DFT results

Compound; Space group; Theory; Result
Ba-Au-Ga compound BaAuGa; P-6m2, hexagonal; r2SCAN; "unscreened plasma energy of free electrons 4.03 eV; least unscreened plasma energy over polarisations 2.09 eV; lowest plasmon 7.85 eV; plasmonic quality −ε1/ε2 at 633 nm 0.60; sunlight absorbed by an opaque piece 39 %; daylight through a 10 nm film 41 %"
HfZrO (hafnium zirconium oxide); P21/c, monoclinic; r2SCAN; "unscreened plasma energy of free electrons 2.58 eV; least unscreened plasma energy over polarisations 2.15 eV; lowest plasmon 14.67 eV; sunlight absorbed by an opaque piece 51 %; daylight through a 10 nm film 27 %; width of hyperbolic range 0.00 eV"
Cu-Au-Zn compound Cu4Au3Zn4; Immm, orthorhombic; r2SCAN; "unscreened plasma energy of free electrons 8.19 eV; least unscreened plasma energy over polarisations 7.36 eV; plasmonic quality −ε1/ε2 at 633 nm 3.1; sunlight absorbed by an opaque piece 19 %; daylight through a 10 nm film 47 %; width of hyperbolic range 0.00 eV"
MnAl2Si; P63/mmc; r2SCAN; "unscreened plasma energy of free electrons 3.08 eV; lowest plasmon 19.46 eV; sunlight absorbed by an opaque piece 56 %; daylight through a 10 nm film 40 %; mean interband ε2 from 800 to 2500 nm 20"
LaYSb (lanthanum yttrium antimonide); I4/mmm, tetragonal; r2SCAN+rVV10; "unscreened plasma energy of free electrons 3.48 eV; least unscreened plasma energy over polarisations 2.00 eV; lowest plasmon 13.03 eV; sunlight absorbed by an opaque piece 49 %; daylight through a 10 nm film 36 %; width of hyperbolic range 0.00 eV"
CaCuAgSn2; I-4m2; r2SCAN; "unscreened plasma energy of free electrons 5.59 eV; least unscreened plasma energy over polarisations 5.08 eV; lowest plasmon 11.86 eV; sunlight absorbed by an opaque piece 45 %; daylight through a 10 nm film 36 %; width of hyperbolic range 0.00 eV"
Mg-Ni-In compound Mg2Ni2In; Immm, orthorhombic; r2SCAN; "unscreened plasma energy of free electrons 5.53 eV; least unscreened plasma energy over polarisations 4.26 eV; lowest plasmon 13.15 eV; plasmonic quality −ε1/ε2 at 633 nm 0.19; sunlight absorbed by an opaque piece 38 %; daylight through a 10 nm film 30 %"
Ba2Pd6ZnB; R-3m; r2SCAN; "unscreened plasma energy of free electrons 3.16 eV; least unscreened plasma energy over polarisations 2.99 eV; lowest plasmon 10.43 eV; sunlight absorbed by an opaque piece 48 %; daylight through a 10 nm film 25 %; width of hyperbolic range 0.00 eV"
CaLaIrGe2 (calcium lanthanum iridium germanide); C2/m, monoclinic; r2SCAN; "unscreened plasma energy of free electrons 2.53 eV; least unscreened plasma energy over polarisations 1.36 eV; lowest plasmon 14.06 eV; sunlight absorbed by an opaque piece 51 %; daylight through a 10 nm film 35 %; width of hyperbolic range 0.00 eV"
Ti3C2 (titanium carbide); C2/m, monoclinic; r2SCAN; "unscreened plasma energy of free electrons 3.44 eV; least unscreened plasma energy over polarisations 2.90 eV; lowest plasmon 13.72 eV; sunlight absorbed by an opaque piece 51 %; daylight through a 10 nm film 32 %; width of hyperbolic range 0.00 eV"
RuBaAsF; P4/nmm, tetragonal; r2SCAN; "unscreened plasma energy of free electrons 2.22 eV; least unscreened plasma energy over polarisations 0.14 eV; lowest plasmon 11.81 eV; interband onset 0.47 eV; sunlight absorbed by an opaque piece 64 %; daylight through a 10 nm film 37 %"
Sr-Mn-Bi compound SrMnBi2; I4/mmm, tetragonal; r2SCAN+rVV10; "unscreened plasma energy of free electrons 3.87 eV; least unscreened plasma energy over polarisations 0.26 eV; lowest plasmon 12.45 eV; sunlight absorbed by an opaque piece 52 %; daylight through a 10 nm film 42 %; width of hyperbolic range 1.08 eV"
SrPt5Ga3; Cmcm; r2SCAN; "unscreened plasma energy of free electrons 3.51 eV; least unscreened plasma energy over polarisations 2.97 eV; lowest plasmon 13.45 eV; plasmonic quality −ε1/ε2 at 633 nm 0.21; sunlight absorbed by an opaque piece 39 %; daylight through a 10 nm film 27 %"
Rh6LaGe3Si; P-6m2, hexagonal; r2SCAN; "unscreened plasma energy of free electrons 3.23 eV; least unscreened plasma energy over polarisations 3.09 eV; lowest plasmon 17.49 eV; sunlight absorbed by an opaque piece 45 %; daylight through a 10 nm film 22 %; width of hyperbolic range 0.00 eV"
NdGa2Al2; I4/mmm; r2SCAN; "unscreened plasma energy of free electrons 5.55 eV; least unscreened plasma energy over polarisations 5.05 eV; lowest plasmon 14.08 eV; plasmonic quality −ε1/ε2 at 633 nm 0.16; sunlight absorbed by an opaque piece 36 %; daylight through a 10 nm film 17 %"
Ba-Pd-Ag-In compound Ba2PdAg3In4; P-4m2, tetragonal; r2SCAN; "unscreened plasma energy of free electrons 4.50 eV; least unscreened plasma energy over polarisations 3.59 eV; lowest plasmon 9.47 eV; plasmonic quality −ε1/ε2 at 633 nm 1.0; sunlight absorbed by an opaque piece 32 %; daylight through a 10 nm film 40 %"
Mg-Mo-Rh compound Mg5MoRh6; Immm, orthorhombic; r2SCAN; "unscreened plasma energy of free electrons 3.92 eV; least unscreened plasma energy over polarisations 3.24 eV; lowest plasmon 15.28 eV; sunlight absorbed by an opaque piece 39 %; daylight through a 10 nm film 16 %; width of hyperbolic range 0.00 eV"
Y-Ni-Pt compound YNiPt; Imma, orthorhombic; r2SCAN; "unscreened plasma energy of free electrons 3.26 eV; least unscreened plasma energy over polarisations 3.20 eV; lowest plasmon 11.63 eV; plasmonic quality −ε1/ε2 at 633 nm 0.04; sunlight absorbed by an opaque piece 38 %; daylight through a 10 nm film 17 %"
Ca-Hf-Ta-Ir compound CaHfTaIr2; I-4m2, tetragonal; r2SCAN; "unscreened plasma energy of free electrons 3.49 eV; least unscreened plasma energy over polarisations 3.42 eV; lowest plasmon 14.34 eV; sunlight absorbed by an opaque piece 51 %; daylight through a 10 nm film 37 %; width of hyperbolic range 0.00 eV"
Pb2MgReO6 (lead magnesium rhenium oxide); Fm-3m, cubic; r2SCAN; "unscreened plasma energy of free electrons 2.34 eV; lowest plasmon 0.92 eV; width of clear window above plasmon 1.95 eV; sunlight absorbed by an opaque piece 76 %; daylight through a 10 nm film 87 %; mean interband ε2 from 800 to 2500 nm 0.03"
Sc-Pt compound Sc5Pt3; P63/mcm, hexagonal; r2SCAN; "unscreened plasma energy of free electrons 2.42 eV; least unscreened plasma energy over polarisations 1.98 eV; lowest plasmon 10.90 eV; plasmonic quality −ε1/ε2 at 633 nm 0.35; sunlight absorbed by an opaque piece 42 %; daylight through a 10 nm film 31 %"
LaYTe2 (lanthanum yttrium telluride); R-3m, rhombohedral; r2SCAN+rVV10; "unscreened plasma energy of free electrons 5.11 eV; least unscreened plasma energy over polarisations 5.00 eV; lowest plasmon 15.13 eV; plasmonic quality −ε1/ε2 at 633 nm 0.38; sunlight absorbed by an opaque piece 47 %; daylight through a 10 nm film 75 %"
Pd-Au-Ga compound Pd4Au3Ga; I4/mmm, tetragonal; r2SCAN; "unscreened plasma energy of free electrons 4.19 eV; least unscreened plasma energy over polarisations 4.09 eV; plasmonic quality −ε1/ε2 at 633 nm 0.47; sunlight absorbed by an opaque piece 34 %; daylight through a 10 nm film 26 %; width of hyperbolic range 0.00 eV"
Co2Sc2Si2C; C2/m, monoclinic; r2SCAN; "unscreened plasma energy of free electrons 3.14 eV; least unscreened plasma energy over polarisations 2.50 eV; lowest plasmon 17.88 eV; sunlight absorbed by an opaque piece 48 %; daylight through a 10 nm film 30 %; width of hyperbolic range 0.00 eV"